Simulation summary

## rhombohedral Pt3PdSe8 in R-3m, #166, two-dimensional (2D) nanosheet, thickness of 2 layers
TM results
ionization potential: 5.31 eV

## rhombohedral Cs3PSe3 in R3m, #160
PBEsol results
atomic volume: 36.0 Å³/atom

## Bi2In2Te3S3 in Pm
SevenNet-l3i5+D3(BJ) (machine-learned potential) results
atomic volume: 27.7 Å³/atom

## tetragonal RbAgC2 in P4/mmm, #123, (110) facet, 9.5 Å thick
r2SCAN+rVV10 results
CBM depth below vacuum: 2.34 eV

## rhombohedral HfSeH2 in R-3m, #166
rev-vdW-DF2 results
remark: doubtful: it includes the strain energy of another functional's geometry
ΔE_f: -0.79 eV atom⁻¹

## AlB2P2As in Cmc21, neutral B-on-As antisite, 72-atom cell, from the pure elements
optB88-vdW results
remark: doubtful: it includes the strain energy of another functional's geometry
formation energy E_f: 1.48 eV

## Sc5ZrAu4 in P4/mmm, Ag substituting for Au (site 2 of 2), 1 in 16
r2SCAN results
energy of substitution: 1.09 eV

## hexagonal Hf2Si in P-62m, #189
HSEsol results
average DOS within approximately ±0.2 eV of the Fermi level: 0.292 states/eV per atom

## tetragonal PtPd4Cu4 in I4/mmm, #139
HSEsol results
average DOS within approximately ±0.2 eV of the Fermi level: 0.342 states/eV per atom

## monoclinic RhCo4Pt3 in C2/m, #12, (010) facet, 5.3 Å thick
PBEsol results
magnetic moment per atom: 1.19 μB/atom

## rhombohedral Au2SnSb in R3m, #160, (11-20) facet, 6.2 Å thick
PBEsol results
surface energy: 0.60 J/m²

## tetragonal Pd2AuCu3 in P4/mmm, #123, substitutional Fe on the Pd site (Fe_Pd), on 1 of 8 sublattice sites
r2SCAN results
average DOS within approximately ±0.4 eV of the Fermi level: 0.378 states/eV per atom
spin polarization around the Fermi energy: -30.55 %
total spin moment m_s of the cell: 3.595 Bohr magnetons
maximum atom-resolved spin moment: 3.321 Bohr magnetons

## monoclinic TiSn2TaSe5S3 in Pm, #6
SOGGA results
remark: doubtful: it includes the strain energy of another functional's geometry
ΔE_f: -0.66 eV atom⁻¹

## trigonal Ni2CuIn2 in P-3m1, #164, (10-10) facet, 14.3 Å thick
N12 results
remark: doubtful: it includes the strain energy of another functional's geometry
surface energy: 1.51 J/m²

## trigonal Ba6Pt2Au in P-31m, #162, (10-10) facet, 13.7 Å thick
WC results
average DOS within approximately ±0.2 eV of the Fermi level: 0.599 states/eV per atom

## TiSiC2 in P3m1, (11-20) surface, 6.5 Å film
HSE06 results
calculated bandgap: 1.61 eV

## A15 Nb3Rh, substitutional Co on the Nb site (Co_Nb), on 1 of 24 sublattice sites
r2SCAN results
average DOS within approximately ±0.4 eV of the Fermi level: 0.864 states/eV per atom

## CuZn2Al in I4/mmm
PET-OMAD-S (machine-learned potential) results
remark: without LO-TO splitting
maximum zone-center phonon frequency (no LO-TO splitting): 296 cm^-1

## monoclinic TlAuSe in C2/m, #12, substitutional Sb on the Se site (Sb_Se), on 1 of 12 sublattice sites
r2SCAN results
unit cell dimension a: 10.70 angstrom
lattice parameter b: 6.784 angstrom
c lattice constant: 5.592 angstrom
mean distance between the dopant and its 2 nearest neighbours: 2.603 angstrom
lattice volume change on a per-atom basis: 0.382 %

## Fe3Co2Ga3 in R3m, neutral Co vacancy (8-fold site), 48-atom cell, from the pure elements
vdW-DF2 results
remark: doubtful: it includes the strain energy of another functional's geometry
formation energy E_f: -0.10 eV

## MgBe2Se3 in Cc, (010) surface, 5.8 Å film
HSEsol results
CBM depth below vacuum: 3.01 eV

## Ni4CuAl3 in P4/mmm
HSE06 results
calculated bandgap: 0.00 eV

## Cd6S5Te in C2
HSE06@PBE results
calculated smallest valence-to-conduction band gap at the same k-point: 1.645 eV

## trigonal SnGeSSe3 in P3m1, #156
HSE06+D3(BJ) results
calculated maximum bandgap in the neighbourhood of the Fermi energy: 0.582 eV
calculated energy gap between occupied and unoccupied states: 0.582 eV

## orthorhombic ScZr7 in Immm, #71, (100) facet, 7.8 Å thick
HSE06 results
average DOS within approximately ±0.2 eV of the Fermi level: 0.806 states/eV per atom

## Ni5GeSi in P4/mmm, Zn substituting for Ge, 1 in 4
PBEsol results
energy of substitution: 1.00 eV

## orthorhombic SrMg2O3 in Immm, #71, (010) facet, 8.3 Å thick
PBEsol results
calculated bandgap: 2.70 eV

## tetragonal TaMo7 in P4/mmm, #123
r2SCAN results
unit cell dimension a: 4.476 angstrom
c lattice constant: 6.347 angstrom

## rhombohedral Ba2MgAu6Si in R-3m, #166, (11-20) facet, 10.1 Å thick
vdW-DF3-opt1 results
WF: 4.15 eV

## tetragonal WMo8 in I4/mmm, #139, neutral W-on-Mo antisite (W_Mo) (next to 6 Mo and 2 W), tungsten-rich, 27 atoms/cell
HSE06 results
remark: doubtful: it includes the strain energy of another functional's geometry
formation energy E_f: 0.02 eV

## tetragonal CaCoO in P42/mmc, #131
PBEsol results
unit cell dimension a: 3.558 angstrom
c lattice constant: 6.647 angstrom
mass density: 4.540 g cm⁻³
average distance from each atom to its closest neighbor: 1.997 angstrom
average distance between Co and its 2 nearest neighbours: 1.779 angstrom

## monoclinic SrMg6La5 in C2/m, #12, neutral missing Mg atom (V_Mg) (next to 6 La, 6 Mg and 2 Sr), 24-atom cell, chemical potentials of the pure elements
r2SCAN+SOC results
remark: doubtful: it includes the strain energy of another functional's geometry
formation energy E_f: 1.11 eV